Computed values

| crystal | space group | theory | result |
|---|---|---|---|
| NiPdV2O8 | P-3m1 | r2SCAN+U | basal-plane hole effective mass 1.8 m₀; c-axis hole effective mass 2.7 m₀ |
| strontium tantalum oxynitride | Ima2 | r2SCAN | hole eff. mass (a direction) 0.24 m₀; hole effective mass along b 1.3 m₀; c-axis hole effective mass 12 m₀ |